Computed values

NbAuAl (#107), (110)-oriented surface, 8.4 Å thick film by DFT-r2SCAN -> density of states within about 0.2 eV of the Fermi level 0.530 states/eV per atom
CaMg5Cu2 (#71), (010)-oriented surface, 4.1 Å thick film by DFT-PBEsol (remark: doubtful) -> density of states within about 0.2 eV of the Fermi level 0.766 states/eV per atom
PdNi7 (#166), (11-20)-oriented surface, 6.3 Å thick film by DFT-PBEsol -> density of states within about 0.2 eV of the Fermi level 1.744 states/eV per atom, spin polarisation near the Fermi level -77.01 %, largest spin moment on one atom 0.846 μB
CaPt2GeSi (#129), (100)-oriented surface, 8.5 Å thick film by DFT-HSE06 -> density of states within about 0.2 eV of the Fermi level 0.432 states/eV per atom
TiTa8 (#139) by DFT-HSE06 -> density of states within about 0.2 eV of the Fermi level 1.255 states/eV per atom
CaTi2Ir3 (#123), (110)-oriented surface, 8.6 Å thick film by DFT-PBEsol -> density of states within about 0.2 eV of the Fermi level 0.761 states/eV per atom
SrIr4Ga2Ge4 (#121), (001)-oriented surface, 13.4 Å thick film by DFT-HSE06 -> density of states within about 0.2 eV of the Fermi level 0.266 states/eV per atom
Au5Zn4Al (#123), (110)-oriented surface, 4.5 Å thick film by DFT-PBEsol -> density of states within about 0.2 eV of the Fermi level 0.349 states/eV per atom
Ta3TiC4 (#139), (100)-oriented surface, 4.4 Å thick film by DFT-PBEsol -> density of states within about 0.2 eV of the Fermi level 0.451 states/eV per atom
YPt5Al2 (#139), (100)-oriented surface, 6.1 Å thick film by optB88-vdW (remark: doubtful) -> density of states within about 0.2 eV of the Fermi level 0.343 states/eV per atom
Hf4C2AsS (#187), (11-20)-oriented surface, 8.4 Å thick film by BEEF-vdW -> density of states within about 0.2 eV of the Fermi level 0.474 states/eV per atom
Nb2W (#139) by DFT (LDA) -> density of states within about 0.2 eV of the Fermi level 0.963 states/eV per atom, mean Fermi velocity 5.284 10⁵ m/s
indium bismuthide, (010) slab, ~8 Å thick, indexed on the ordered crystal's axes by DFT-HSE06 (remark: doubtful) -> density of states within about 0.2 eV of the Fermi level 0.486 states/eV per atom
AuSn (Pnma), (100) surface, 8.7 Å film by DFT (LDA) -> density of states within about 0.2 eV of the Fermi level 0.492 states/eV per atom
YAgCu (#107), (110)-oriented surface, 12.5 Å thick film by DFT-HSE06 -> density of states within about 0.2 eV of the Fermi level 0.385 states/eV per atom
Al2C (#164), (11-20)-oriented surface, 7.7 Å thick film by DFT (LDA) -> density of states within about 0.2 eV of the Fermi level 0.184 states/eV per atom